Relaxed structures from a DFT study of atomic Si adsorbed on Si-terminated Mo3Si(110) precovered with 8.9 Si per nm²

They can include metastable forms and reference structures, such as a clean host or a free molecule. Learned potentials proposed many of the starting structures, and made any amorphous part.

A slab (Mo48Si37), relaxed in rev-vdW-DF2 with the first 32 atoms held:
85
Lattice="11.9807 0 0 -3.9936 11.2955 0 0 0 22.5" pbc="T T F"
Si 5.99 0 6
Si 9.984 1.412 6
Si 1.997 2.824 6
Si 5.99 4.236 6
Si -1.997 5.648 6
Si 1.997 7.06 6
Si 5.99 8.472 6
Si -1.997 9.884 6
Mo 0.499 0.706 6.865
Mo 3.494 0.706 6.865
Mo -0.499 3.53 6.865
Mo 8.486 3.53 6.865
Mo 4.493 6.354 6.865
Mo 7.488 6.354 6.865
Mo 0.499 9.178 6.865
Mo 3.494 9.178 6.865
Mo 7.987 0.706 7.729
Mo 5.99 2.118 7.729
Mo 3.994 3.53 7.729
Mo 1.997 4.942 7.729
Mo 0 6.354 7.729
Mo -1.997 7.766 7.729
Mo 7.987 9.178 7.729
Mo 5.99 10.589 7.729
Mo 1.498 2.118 8.594
Mo 10.483 2.118 8.594
Mo 6.489 4.942 8.594
Mo 9.485 4.942 8.594
Mo 2.496 7.766 8.594
Mo 5.491 7.766 8.594
Mo -1.498 10.589 8.594
Mo 1.498 10.589 8.594
Si 0.003 0.004 9.441
Si 4 1.398 9.44
Si -0.006 4.241 9.448
Si 3.996 5.652 9.435
Si 7.975 7.056 9.447
Si 0 8.485 9.432
Si 8.002 2.83 9.453
Si 3.99 9.879 9.452
Mo 9.444 0.646 10.329
Mo 6.541 0.753 10.313
Mo 5.477 3.474 10.286
Mo 2.516 3.583 10.277
Mo 1.466 6.319 10.324
Mo -1.472 6.4 10.318
Mo -2.539 9.129 10.305
Mo 6.513 9.227 10.316
Mo 2.018 0.732 11.126
Mo 0.01 2.12 11.141
Mo 5.975 6.328 11.139
Mo 3.991 7.746 11.134
Mo 2.004 9.169 11.132
Mo 9.992 3.544 11.165
Mo 7.99 4.951 11.153
Mo 0.008 10.605 11.172
Mo 3.53 5.005 12.049
Mo 4.447 2.069 12.063
Mo 0.371 4.898 12.122
Mo 8.445 7.652 12.134
Mo -0.396 7.895 12.074
Mo 7.54 10.719 12.115
Mo 7.64 2.163 12.167
Mo 4.38 10.449 12.175
Si 6.01 0.174 12.736
Si 10.013 1.367 12.743
Si 2.069 2.987 12.728
Si 5.914 4.082 12.733
Si -2.118 9.801 12.733
Si -1.958 5.73 12.796
Si 1.935 6.937 12.814
Si 6.103 8.576 12.759
Si 3.243 0.533 13.647
Si 0.847 0.957 13.642
Si -0.452 3.102 13.692
Si 8.503 3.985 13.688
Si 7.18 6.09 13.655
Si 4.79 6.401 13.683
Si 3.597 8.479 13.652
Si 0.381 9.665 13.672
Si 8.182 0.813 14.306
Si -0.049 6.34 14.303
Si -2.042 7.82 14.304
Si 6.169 10.657 14.323
Si 2.609 10.319 14.778

A slab (Mo48Si37), relaxed in rev-vdW-DF2 with the first 32 atoms held:
85
Lattice="11.9807 0 0 -3.9936 11.2955 0 0 0 22.5" pbc="T T F"
Si 5.99 0 6
Si 9.984 1.412 6
Si 1.997 2.824 6
Si 5.99 4.236 6
Si -1.997 5.648 6
Si 1.997 7.06 6
Si 5.99 8.472 6
Si -1.997 9.884 6
Mo 0.499 0.706 6.865
Mo 3.494 0.706 6.865
Mo -0.499 3.53 6.865
Mo 8.486 3.53 6.865
Mo 4.493 6.354 6.865
Mo 7.488 6.354 6.865
Mo 0.499 9.178 6.865
Mo 3.494 9.178 6.865
Mo 7.987 0.706 7.729
Mo 5.99 2.118 7.729
Mo 3.994 3.53 7.729
Mo 1.997 4.942 7.729
Mo 0 6.354 7.729
Mo -1.997 7.766 7.729
Mo 7.987 9.178 7.729
Mo 5.99 10.589 7.729
Mo 1.498 2.118 8.594
Mo 10.483 2.118 8.594
Mo 6.489 4.942 8.594
Mo 9.485 4.942 8.594
Mo 2.496 7.766 8.594
Mo 5.491 7.766 8.594
Mo -1.498 10.589 8.594
Mo 1.498 10.589 8.594
Si 0.013 0.002 9.447
Si 3.991 1.405 9.439
Si 7.989 2.821 9.45
Si 3.989 5.66 9.447
Si 7.98 7.052 9.445
Si -0.001 8.48 9.448
Si 3.997 9.866 9.42
Si -0.014 4.235 9.455
Mo 6.52 0.735 10.316
Mo 9.456 0.656 10.296
Mo 5.46 3.478 10.288
Mo 2.519 3.58 10.286
Mo 1.443 6.326 10.318
Mo -1.459 6.418 10.331
Mo -2.527 9.123 10.313
Mo 6.542 9.216 10.312
Mo 0.011 2.116 11.146
Mo 7.978 4.935 11.139
Mo 5.972 6.323 11.142
Mo 2.001 9.193 11.14
Mo 0.001 10.591 11.121
Mo 2.012 0.725 11.15
Mo 9.979 3.512 11.171
Mo 3.993 7.755 11.158
Mo 4.424 10.45 12.047
Mo 4.477 2.008 12.066
Mo 7.587 2.163 12.113
Mo 0.372 4.887 12.127
Mo 3.526 5.002 12.07
Mo 7.512 10.722 12.119
Mo 8.454 7.634 12.168
Mo -0.421 7.941 12.181
Si 2.092 2.977 12.735
Si 5.897 4.072 12.742
Si -1.971 5.671 12.734
Si 6.118 8.545 12.748
Si -2.156 9.843 12.726
Si 6.058 0.092 12.81
Si 9.911 1.319 12.772
Si 1.935 6.921 12.763
Si 0.728 1.059 13.633
Si 7.148 6.049 13.649
Si 3.117 0.667 13.657
Si -0.635 3.134 13.67
Si 8.518 3.92 13.672
Si 4.717 6.523 13.677
Si 3.601 8.713 13.691
Si 1.248 9.265 13.668
Si 8.004 0.661 14.281
Si -0.089 6.191 14.334
Si -2.097 7.601 14.304
Si 6.031 10.51 14.294
Si -0.839 9.626 14.733

A slab (Mo48Si37), relaxed in rev-vdW-DF2 with the first 32 atoms held:
85
Lattice="11.9807 0 0 -3.9936 11.2955 0 0 0 22.5" pbc="T T F"
Si 5.99 0 6
Si 9.984 1.412 6
Si 1.997 2.824 6
Si 5.99 4.236 6
Si -1.997 5.648 6
Si 1.997 7.06 6
Si 5.99 8.472 6
Si -1.997 9.884 6
Mo 0.499 0.706 6.865
Mo 3.494 0.706 6.865
Mo -0.499 3.53 6.865
Mo 8.486 3.53 6.865
Mo 4.493 6.354 6.865
Mo 7.488 6.354 6.865
Mo 0.499 9.178 6.865
Mo 3.494 9.178 6.865
Mo 7.987 0.706 7.729
Mo 5.99 2.118 7.729
Mo 3.994 3.53 7.729
Mo 1.997 4.942 7.729
Mo 0 6.354 7.729
Mo -1.997 7.766 7.729
Mo 7.987 9.178 7.729
Mo 5.99 10.589 7.729
Mo 1.498 2.118 8.594
Mo 10.483 2.118 8.594
Mo 6.489 4.942 8.594
Mo 9.485 4.942 8.594
Mo 2.496 7.766 8.594
Mo 5.491 7.766 8.594
Mo -1.498 10.589 8.594
Mo 1.498 10.589 8.594
Si 0.005 0.005 9.443
Si 3.999 1.401 9.449
Si 8 2.834 9.442
Si -0.002 4.236 9.444
Si 3.994 5.651 9.442
Si 7.98 7.061 9.442
Si -0.002 8.482 9.431
Si 3.993 9.878 9.436
Mo 9.461 0.668 10.322
Mo 6.53 0.75 10.318
Mo 5.467 3.464 10.311
Mo 2.536 3.573 10.292
Mo 1.458 6.309 10.311
Mo -1.474 6.4 10.308
Mo -2.542 9.145 10.313
Mo 6.526 9.231 10.315
Mo 2.015 0.73 11.133
Mo 0.016 2.126 11.131
Mo 5.975 6.338 11.127
Mo 3.992 7.751 11.146
Mo 10.013 3.549 11.157
Mo 7.994 4.958 11.162
Mo 1.991 9.165 11.156
Mo -0.005 10.599 11.156
Mo 7.656 2.216 12.092
Mo 0.38 4.89 12.128
Mo 3.529 4.999 12.078
Mo 8.408 7.665 12.112
Mo -0.446 7.895 12.064
Mo 4.386 10.461 12.088
Mo 7.514 10.747 12.131
Mo 4.527 1.99 12.166
Si 2.1 2.948 12.737
Si 5.903 4.142 12.742
Si 6.07 0.042 12.763
Si 9.972 1.388 12.791
Si -1.967 5.736 12.787
Si 1.91 6.927 12.772
Si 6.066 8.576 12.765
Si -2.121 9.788 12.771
Si 0.862 0.96 13.638
Si 7.095 6.157 13.65
Si 4.669 6.601 13.65
Si 0.73 9.471 13.646
Si 3.237 0.382 13.661
Si -0.456 3.093 13.681
Si 8.428 4.033 13.699
Si 3.281 8.75 13.652
Si 8.041 0.645 14.198
Si -0.059 6.372 14.307
Si -2.103 7.766 14.301
Si 6.088 10.537 14.335
Si 6.053 2.092 14.365

A slab (Mo48Si37), relaxed in rev-vdW-DF2 with the first 32 atoms held:
85
Lattice="11.9807 0 0 -3.9936 11.2955 0 0 0 22.5" pbc="T T F"
Si 5.99 0 6
Si 9.984 1.412 6
Si 1.997 2.824 6
Si 5.99 4.236 6
Si -1.997 5.648 6
Si 1.997 7.06 6
Si 5.99 8.472 6
Si -1.997 9.884 6
Mo 0.499 0.706 6.865
Mo 3.494 0.706 6.865
Mo -0.499 3.53 6.865
Mo 8.486 3.53 6.865
Mo 4.493 6.354 6.865
Mo 7.488 6.354 6.865
Mo 0.499 9.178 6.865
Mo 3.494 9.178 6.865
Mo 7.987 0.706 7.729
Mo 5.99 2.118 7.729
Mo 3.994 3.53 7.729
Mo 1.997 4.942 7.729
Mo 0 6.354 7.729
Mo -1.997 7.766 7.729
Mo 7.987 9.178 7.729
Mo 5.99 10.589 7.729
Mo 1.498 2.118 8.594
Mo 10.483 2.118 8.594
Mo 6.489 4.942 8.594
Mo 9.485 4.942 8.594
Mo 2.496 7.766 8.594
Mo 5.491 7.766 8.594
Mo -1.498 10.589 8.594
Mo 1.498 10.589 8.594
Si 3.996 1.404 9.437
Si 7.997 2.826 9.449
Si -0.015 4.232 9.448
Si 3.987 5.659 9.44
Si 7.981 7.054 9.438
Si 3.994 9.872 9.43
Si -3.984 11.292 9.441
Si -0.002 8.475 9.46
Mo 6.527 0.744 10.309
Mo 9.462 0.663 10.309
Mo 5.471 3.48 10.284
Mo 2.508 3.592 10.29
Mo 1.442 6.312 10.316
Mo -1.462 6.408 10.331
Mo -2.526 9.123 10.319
Mo 6.54 9.209 10.321
Mo 2.015 0.735 11.125
Mo 0.004 2.117 11.144
Mo 7.981 4.95 11.144
Mo 5.971 6.328 11.135
Mo 9.984 3.526 11.172
Mo 3.99 7.753 11.151
Mo 1.99 9.178 11.161
Mo -0.002 10.594 11.151
Mo 4.474 2.045 12.054
Mo 7.623 2.178 12.119
Mo 3.534 4.995 12.063
Mo 4.419 10.451 12.066
Mo 7.538 10.729 12.104
Mo 0.38 4.87 12.172
Mo 8.396 7.656 12.167
Mo -0.438 7.901 12.204
Si 2.106 2.928 12.737
Si 5.905 4.087 12.739
Si -2.002 5.692 12.748
Si 1.949 6.92 12.742
Si -2.102 9.837 12.736
Si 6.09 0.17 12.79
Si 9.943 1.33 12.78
Si 6.053 8.564 12.777
Si 3.311 0.468 13.638
Si 0.872 0.941 13.634
Si 7.077 6.066 13.642
Si 3.272 8.806 13.636
Si 0.843 9.624 13.625
Si -0.507 3.032 13.683
Si 8.463 3.962 13.682
Si 4.633 6.62 13.65
Si 8.046 0.666 14.301
Si -0.092 6.122 14.269
Si -2.256 7.682 14.255
Si 6.082 10.548 14.277
Si -0.233 8.222 15.298

A slab (Mo48Si37), relaxed in rev-vdW-DF2 with the first 32 atoms held:
85
Lattice="11.9807 0 0 -3.9936 11.2955 0 0 0 22.5" pbc="T T F"
Si 5.99 0 6
Si 9.984 1.412 6
Si 1.997 2.824 6
Si 5.99 4.236 6
Si -1.997 5.648 6
Si 1.997 7.06 6
Si 5.99 8.472 6
Si -1.997 9.884 6
Mo 0.499 0.706 6.865
Mo 3.494 0.706 6.865
Mo -0.499 3.53 6.865
Mo 8.486 3.53 6.865
Mo 4.493 6.354 6.865
Mo 7.488 6.354 6.865
Mo 0.499 9.178 6.865
Mo 3.494 9.178 6.865
Mo 7.987 0.706 7.729
Mo 5.99 2.118 7.729
Mo 3.994 3.53 7.729
Mo 1.997 4.942 7.729
Mo 0 6.354 7.729
Mo -1.997 7.766 7.729
Mo 7.987 9.178 7.729
Mo 5.99 10.589 7.729
Mo 1.498 2.118 8.594
Mo 10.483 2.118 8.594
Mo 6.489 4.942 8.594
Mo 9.485 4.942 8.594
Mo 2.496 7.766 8.594
Mo 5.491 7.766 8.594
Mo -1.498 10.589 8.594
Mo 1.498 10.589 8.594
Si 0.006 -0.001 9.445
Si 3.993 1.401 9.445
Si -0.013 4.223 9.446
Si 7.986 7.059 9.438
Si 0.005 8.482 9.435
Si 3.99 9.871 9.434
Si 7.995 2.827 9.452
Si 3.992 5.656 9.454
Mo 6.533 0.743 10.31
Mo 9.456 0.653 10.311
Mo 5.456 3.481 10.294
Mo 2.534 3.588 10.307
Mo 1.453 6.297 10.294
Mo -1.468 6.4 10.305
Mo -2.533 9.141 10.315
Mo 6.527 9.212 10.322
Mo 2.018 0.732 11.139
Mo 0.001 2.105 11.145
Mo 7.982 4.935 11.147
Mo 5.988 6.332 11.117
Mo 4.004 7.744 11.137
Mo 9.976 3.516 11.174
Mo 1.999 9.171 11.163
Mo 0.003 10.596 11.155
Mo 4.455 2.06 12.077
Mo 7.611 2.158 12.128
Mo 0.359 4.868 12.1
Mo 3.506 5.038 12.134
Mo 8.433 7.642 12.099
Mo -0.44 7.906 12.087
Mo 4.418 10.432 12.086
Mo 7.552 10.707 12.115
Si 5.902 4.098 12.734
Si 1.864 6.953 12.706
Si 6.055 0.146 12.76
Si 9.948 1.301 12.776
Si 2.073 2.965 12.752
Si -1.964 5.731 12.753
Si 6.102 8.56 12.796
Si -2.104 9.8 12.787
Si 0.814 1.014 13.643
Si 4.993 6.523 13.607
Si 3.116 8.937 13.633
Si 0.696 9.581 13.642
Si 3.302 0.454 13.656
Si -0.622 3.139 13.659
Si 8.633 3.878 13.684
Si 7.335 6.001 13.658
Si 8.035 0.685 14.308
Si -0.053 6.327 14.283
Si -2.075 7.775 14.298
Si 6.086 10.575 14.306
Si 2.925 6.724 14.851
